DFT results

| Crystal | Symmetry | Case | Method | Remark | Result |
|---|---|---|---|---|---|
| orthorhombic Ru-Ni-Ga-Al compound RuNiGaAl | Pmmm | Sn$_\text{Al}$, 25% Sn doping | WC | - | mean density of states in a window of roughly ±0.4 eV centred on E$_F$ 0.410 states/eV per atom |
| Ti5GeSb2 | C2/c | Si substituting for Ge, 1 in 4 | SG4 | - | mean density of states in a window of roughly ±0.4 eV centred on E$_F$ 0.894 states/eV per atom |
| trigonal Sr-Rh-Pt compound Sr$_6$RhPt | P$\bar{3}$1c | Al$_\text{Pt}$, substituted fraction x = 1/4 | r²SCAN+SOC | - | mean density of states in a window of roughly ±0.4 eV centred on E$_F$ 0.668 states/eV per atom |
| orthorhombic lanthanum iridium tin antimonide LaIr$_2$SnSb | Cmme | In$_\text{Sn}$, substituted fraction x = 1/6 | HSE | - | mean density of states in a window of roughly ±0.4 eV centred on E$_F$ 0.412 states/eV per atom |
| tetragonal tantalum chromium nitride Ta$_3$Cr$_5$N$_4$ | P4mm | - | GGA-PBEsol | doubtful | mean density of states in a window of roughly ±0.4 eV centred on E$_F$ 0.407 states/eV per atom; spin polarisation in the vicinity of the Fermi level 7.58 %; highest spin moment of any atom 1.958 Bohr magnetons |
| ZrTiWTe6 | P312 | - | LDA (VWN) | - | mean density of states in a window of roughly ±0.4 eV centred on E$_F$ 0.631 states/eV per atom |
| hexagonal B$_2$In$_3$Rh$_6$Sn$_2$ | P$\bar{6}$2m | v$_\text{Rh}$[0], 26-atom supercell | r²SCAN+SOC | - | mean density of states in a window of roughly ±0.4 eV centred on E$_F$ 0.348 states/eV per atom |
| tetragonal Rh-Sn compound RhSn$_2$ | I4/mcm | Li$_\text{Sn}$, substituted fraction x = 1/16 | GGA-PBEsol | - | mean density of states in a window of roughly ±0.4 eV centred on E$_F$ 0.416 states/eV per atom |
| tetragonal GeSi$_5$VW$_2$ | I4mm | - | r²SCAN | - | mean density of states in a window of roughly ±0.4 eV centred on E$_F$ 0.245 states/eV per atom |
| monoclinic C$_4$Hf$_8$N$_3$ | C2/m | O$_\text{i}$[0], 30-atom supercell | optB86b-vdW | - | mean density of states in a window of roughly ±0.4 eV centred on E$_F$ 0.240 states/eV per atom |
| cubic La-Sc-Ni compound LaScNi$_4$ | F$\bar{4}$3m | Zr$_\text{Sc}$, substituted fraction x = 1/4 | r²SCAN+rVV10 | - | mean density of states in a window of roughly ±0.4 eV centred on E$_F$ 0.676 states/eV per atom |
| rhombohedral C$_7$Mo$_2$Si$_5$ | R3m | In$_\text{Mo}$ (site 2 of 2), 25% In doping | MS-PBEl | - | mean density of states in a window of roughly ±0.4 eV centred on E$_F$ 0.211 states/eV per atom |
| hexagonal Nb-V compound NbV$_2$ | P6$_3$/mmc | - | GGA-PBEsol | - | mean density of states in a window of roughly ±0.4 eV centred on E$_F$ 1.014 states/eV per atom |
| ZrIn3 | I4/mmm | - | HISS | - | mean density of states in a window of roughly ±0.4 eV centred on E$_F$ 0.288 states/eV per atom |
| tetragonal Ba-Ga-Sn compound Ba$_2$Ga$_7$Sn | P$\bar{4}$m2 | v$_\text{Ga}$[0] (site 3 of 5), 30-atom supercell | HISS | - | mean density of states in a window of roughly ±0.4 eV centred on E$_F$ 0.251 states/eV per atom |
| tetragonal Sc-Pt-Zn compound ScPt$_6$Zn | P4/mmm | Hg$_\text{Zn}$, substituted fraction x = 1/4 | GGA-PBEsol | - | mean density of states in a window of roughly ±0.4 eV centred on E$_F$ 0.690 states/eV per atom |
| orthorhombic Pr-Pd-Ga compound PrPdGa | Pnma | - | HSE | - | mean density of states in a window of roughly ±0.4 eV centred on E$_F$ 0.431 states/eV per atom; spin polarisation in the vicinity of the Fermi level 13.02 %; highest spin moment of any atom 2.012 Bohr magnetons |
| monoclinic iron cobalt arsenide FeCoAs$_4$ | P2/m | Pb$_\text{As}$ (next to 1 As, 2 Co and 1 Fe), substituted fraction x = 1/16 | HSE | doubtful: the average over energy may be far from the value at the Fermi level itself, and can even change the other way | mean density of states in a window of roughly ±0.4 eV centred on E$_F$ 0.131 states/eV per atom |
| damiaoite (In$_2$Pt) | - | - | rVV10 | - | mean density of states in a window of roughly ±0.4 eV centred on E$_F$ 0.420 states/eV per atom |
| triclinic ordered Sn$_{0.6}$Ge$_{0.1}$Si$_{0.3}$ | P1 | - | GGA-PBEsol | - | mean density of states in a window of roughly ±0.4 eV centred on E$_F$ 0.164 states/eV per atom |
| tetragonal BiGe$_2$Y$_2$ | P4/mbm | Y$_\text{Bi}$[0], 30-atom supercell | r²SCAN | - | mean density of states in a window of roughly ±0.4 eV centred on E$_F$ 0.479 states/eV per atom |
| Ca2TiPt3Si4 | P-4m2 | neutral Si vacancy (site 2 of 3), 40-atom cell | LDA | - | mean density of states in a window of roughly ±0.4 eV centred on E$_F$ 0.521 states/eV per atom |
| tetragonal La-Ru-Ni-Ga compound LaRuNiGa$_2$ | P4/nmm | - | GGA-PBEsol | - | mean density of states in a window of roughly ±0.4 eV centred on E$_F$ 0.725 states/eV per atom |
| hexagonal Ba-Al compound Ba$_5$Al$_6$ | P$\bar{6}$m2 | - | AM05 | - | mean density of states in a window of roughly ±0.4 eV centred on E$_F$ 0.692 states/eV per atom |